{"compound": "amorphous In-Ga-Zn oxide (In:Ga:Zn = 10:1:1)", "system": "O atom (bonded to 3 In and 1 Zn; 3.17 Å from the defect) at an O vacancy (charge +2; the missing O was bonded to 2 In and 2 Zn; nearest metals Zn at 2.2 Å, In at 2.3 Å, In at 2.5 Å, Zn at 2.5 Å and In at 3.4 Å)", "method": "LAK on r2SCAN geometries", "remark": "such values missed their lab check; a learned potential made the glass", "oxygen-17 quadrupolar coupling C_Q [MHz]": -1.54}
{"compound": "NiAl (CsCl prototype) with Al replaced by W at the Σ5 [001](210) STGB", "system": "2.73 solute atoms per nm²", "method": "r2SCAN + Landauer transport", "remark": "this method missed its lab check on pure metals' clean boundaries; may not be converged", "excess specific resistance relative to the clean boundary [fΩ m²]": 0.448, "ASR (area-specific resistance) [fΩ m²]": 1.27, "mean electron reflection probability [%]": 56.3, "conductance per area from the Landauer formula [×10¹⁵ S/m²]": 0.4447}
{"compound": "sapphire (aluminium oxide)", "system": "defect pair of a Ga substitutional on Al and a Si substitutional on Al, charge -1, atom: O with 1 Si at 1.79 Å and 2 Al at 1.82 to 1.86 Å, 1.8 Å from the defect", "method": "r²SCAN", "QTAIM atomic charge of O in the ground state [e]": -1.65, "change in O Bader charge relative to the perfect crystal [e]": 0.03}
{"compound": "tetragonal germanium oxide", "system": "N substitutional on O, net spin 1 μB at charge 0 and 0 μB at charge -1", "method": "HSE", "remark": "such energies were too low in their lab check", "vertical emission energy for radiative capture of an electron by the defect in charge state 0 [eV]": 0.36, "vertical electron photoionization energy of the defect in charge state -1 [eV]": 2.72, "vertical emission energy for radiative capture of a hole by the defect in charge state -1 [eV]": 1.05, "vertical hole photoionization energy of the defect in charge state 0 [eV]": 3.42}
{"compound": "amorphous SiO2 on amorphous InGaZnO4", "system": "Si atom (bonded to 3 O at 1.58 to 1.69 Å and 1 F at 1.61 Å; bonded to the added F; 0.3 Å into the amorphous SiO2 from the interface) at an O vacancy with added H and F (charge +2; 0.3 Å into the amorphous InGaZnO4 from the interface) in a stack", "method": "HSE06 ΔSCF", "remark": "atoms' shifts narrowly missed their lab check; one small model of the interface; includes a wider rearrangement of the stack; the frozen core made Si's shifts 12% too large in test molecules", "XPS binding-energy shift of Si 2p from the same atom's defect-free value [eV]": 1.58}
{"compound": "a-In–Ga–Zn–O with cation ratio In:Ga:Zn = 2:3:1", "system": "O atom (bonded to 2 In and 1 Ga; 2.46 Å from the defect) at interstitial H (charge +1; as a hydroxyl; nearest metals In at 2.5 Å, In at 2.6 Å, In at 2.8 Å, In at 2.9 Å and Ga at 3.1 Å)", "method": "r²SCAN", "remark": "not checked against measurements; a learned potential made the glass; without the cell's charged background, about 0.2 eV higher per unit of positive charge; with the core hole its sign may differ", "initial-state O 1s core-level binding energy shift relative to the O average in the defect-free film [eV]": 0.10, "initial-state ΔBE(O 1s) vs. the same atom without the defect [eV]": 0.13}
{"compound": "monoclinic HfO2", "space_group": "P21/c", "system": "In on Hf's site next to Zr on Hf's site, charge 0, spin 1/2, about C1 symmetry", "method": "PBEsol on HSE06 geometries", "integrated spin density summed over all Hf sites [electrons]": -0.03, "integrated spin density summed over all In sites [electrons]": 0.00, "integrated spin density summed over all O sites [electrons]": 1.02, "integrated spin density summed over all Zr sites [electrons]": 0.00}
{"compound": "freestanding (011)-oriented Hf₀.₅Zr₀.₅O₂ thin film 8 cation layers thick, cut from the ferroelectric orthorhombic Pca2_1 phase", "system": "polar axis c, Hf and Zr in alternate planes, 1×2 cell, with 3 × (OH⁻ added on the positive face and H⁺ added on the negative face) per 75 Å² cell", "method": "one-shot HSE06 on r2SCAN+rVV10 orbitals and geometries", "remark": "not checked against measurements; it may have no barrier to the lower form; sensitive to the arrangement of H; only metastable; the k-mesh can miss a band edge", "ionization energy at the positive polar face [eV]": 7.00, "ionisation potential at the negatively polarised face [eV]": 7.18, "electron affinity χ of the positively poled surface [eV]": 1.88, "electron affinity (negative polarization face) [eV]": 2.07, "computed E_gap (counting any surface states) [eV]": 5.11}
{"compound": "hydroxylated wurtzite ZnO(10-10), with 3.0 terminal OH, 3.0 bridging OH and 3.0 H2O per nm²", "system": "Al atom (in AlCl2; bonded to 2 Cl, and to 2 O of the surface) of the adsorbed product of the step O-H* + AlCl3 → O-AlCl2* + HCl, coverage 0.75 per nm²", "method": "r2SCAN ΔSCF on r2SCAN+rVV10 geometries", "remark": "not checked against measurements; the product may have lower forms", "ΔBE(Al 2p3/2) vs. gas-phase AlCl₃ (reference Al bonded to 3 Cl) [eV]": -3.42, "initial-state contribution to the Al 2p3/2 core-level shift relative to Al bonded to 3 Cl in gas-phase AlCl₃ [eV]": -2.22, "Al 2p3/2 final-state shift (screening part only) vs. Al bonded to 3 Cl in AlCl₃(g) [eV]": -1.20}
{"compound": "amorphous oxide of In and Zn in the atomic ratio 2:1", "system": "O atom (neighbours In at 2.07 Å (which has 5 O), In at 2.13 Å (5 O), In at 2.15 Å (6 O)), defect-free, quenched sample 3, 1 eV broadening, energy scale calibrated to ZnO's measured peak", "method": "LAK with a full core hole on r2SCAN geometries", "remark": "such values missed their lab check; a learned potential made the glass", "E_onset (O K-edge, σ = 0.25 Mb) [eV]": 531.20, "center of mass of the O K-edge XAS spectrum between 528 and 548 eV [eV]": 538.37, "E_peak (O K-edge XAS, peak 1 of 3) [eV]": 533.0, "energy of the 2nd of 3 peaks in the O K-edge XANES [eV]": 538.3, "energy of the 3rd of 3 absorption maxima at the oxygen K edge [eV]": 547.1}
{"compound": "AlSc", "space_group": "Pm3̄m, No. 221", "system": "Ar bound to the Al vacancy, Ar next to 8 Sc and 1 Al, including the vacancy's formation, Ar taken from Ar gas, removed Al referred to the pure element", "method": "PBEsol on rescaled r2SCAN geometries", "remark": "not checked against measurements", "solution energy E_sol excluding zero-point energy [eV]": 5.28, "impurity solution energy after r2SCAN zero-point correction [eV]": 5.31}
{"compound": "the reaction Ru(cymene)(chd)* → Ru(cyclo[C(CH(CH3)2)CHCHC(CH2)CHCH])(chd)* + H* on Ru(0001) precovered with 5.7 CO per nm²", "system": "1.59 nm² cell, chd: 1,3-cyclohexadiene, cymene: p-cymene", "method": "r2SCAN+rVV10//rev-vdW-DF2", "remark": "the same calculation in rev-vdW-DF2 missed its lab check on clean surfaces' barriers", "activation energy (Ea) relative to the adsorbed reactant state [eV]": 0.62, "coverage-induced shift of the transition-state energy from its clean-surface value, both relative to the gas phase [eV]": 0.03}
{"compound": "C-type yttrium(III) oxide", "system": "defect pair of interstitial O and interstitial O, charge 0, C1 symmetry", "method": "HSE06 at r2SCAN's lattice", "oxygen–oxygen bond distance (shortest in the defect centre) [angstrom]": 1.440, "O–O interatomic distance ranked 2nd shortest at the defect [angstrom]": 1.447}
{"compound": "amorphous oxide of Ga and Zn in the atomic ratio 5:1", "system": "O atom (bonded to 2 Ga and 1 Zn; 3.64 Å from the defect) at interstitial H (charge -1; as a hydroxyl; nearest metals Ga at 2.4 Å, Ga at 2.5 Å, Ga at 2.6 Å, Ga at 2.6 Å and Ga at 2.9 Å)", "method": "HSE06 on r2SCAN geometries", "remark": "such values missed their lab check; a learned potential made the glass; metals trap two of the electrons; includes a lasting rearrangement of the glass", "oxygen-17 quadrupolar coupling C_Q [MHz]": 4.66}
{"compound": "SiCl₄ adsorbed on Si-terminated CoSi₂(111) precovered with 3.4 ethylcyclopentadienyl (EtCp) per nm²", "system": "1.49 nm² cell", "method": "rev-vdW-DF2", "remark": "the layer has a lower arrangement that the search missed", "Cl–Si bond distance in the adsorbate [angstrom]": 2.04}
{"compound": "thermal ALD of TiSi2 on Si/Ti-terminated C54-TiSi2(131) (axes a < b < c) from Ti(C6H6)2, then SiH3Cl", "system": "doses: 10 Pa for 2 s then 100 Pa for 10 s, with 5 s purges", "method": "a mean-field microkinetic model on r2SCAN+rVV10//rev-vdW-DF2 (worse than guessing on published processes)", "remark": "this model missed its lab check; the model has no sink for the precursor's carbon, so any that stays limits growth; saturation is unsure, as dense layers rebuild the surface; no growth of TiSi2, with solid SiC favoured; that may be false, as this functional puts deposition too far uphill", "net Si deposition per ALD cycle at 400 °C [atoms/nm²]": 0.00, "net Ti deposition per ALD cycle at 400 °C [atoms/nm²]": 0.00}